crystal; system; functional; remark; E_act [eV]; energy barrier of the reverse surface reaction, from adsorbed products [eV]
H-covered GaN(0001), with one Mg atom in the nearest like top site that isn't bonded to the site; reaction H* + H* → H2(g) (recombinative desorption) at two neighbouring top atoms (Ga-H and Ga-H), H on three top atoms in four, 1.05 nm² cell; HSE06-D3(BJ)//r2SCAN+rVV10; "r2SCAN+rVV10 missed its lab check on barriers; a higher saddle may lie on the way; other bonds change too; the saddle covers only a later part of the step; the surface rearranged as it relaxed"; 0.98; 0.92